{"formula": "Cr5Rh6Al", "sg": "Immm", "xc": "r2SCAN", "mean Cr Bader volume [Å³]": 10.3, "mean Rh Bader volume [Å³]": 17.7, "mean Al Bader volume [Å³]": 5.2}
{"formula": "Ti₆GaP₂", "sg": "#189", "xc": "r2SCAN", "EFG Vzz (Ga) [×10²¹ V/m²]": -3.32, "(Vxx − Vyy)/Vzz at the Ga site": 0.00, "Ga NQCC (absolute value) [MHz]": 13.7, "maximum gallium nuclear quadrupole resonance (NQR) frequency [MHz]": 6.86, "EFG Vzz (P) [×10²¹ V/m²]": 1.62, "(Vxx − Vyy)/Vzz at the P site": 0.00}